Computed values

* CdZn6Se7 (R3m): PET-OMat-S (machine-learned potential) volume per atom 24.5 Å^3/atom
* MnGa4 (Im-3m), +3% shear strain between [110] and [001]: r²SCAN (remark: not the ground state) mean nearest-neighbour distance 2.395 Å, shortest bond length from Ga to its first coordination sphere 2.368 Å, distance from gallium to the furthest atom in its first coordination sphere 2.436 Å
* MgAg2F8 (I422), at the lattice parameters of MgCu2F8: r²SCAN optical transition energy (median) 4.268 eV
* Au2SnSb (Pmc21): LDA (remark: doubtful: it includes the strain energy of another functional's geometry) enthalpy of formation -0.03 eV per atom